Computed values

Within LDA, GaAlNSb (space group Pmm2) is found to have a density of states within about 0.2 eV of the Fermi level of 0.314 states/eV per atom and a mean Fermi velocity of 7.584 10⁵ m/s.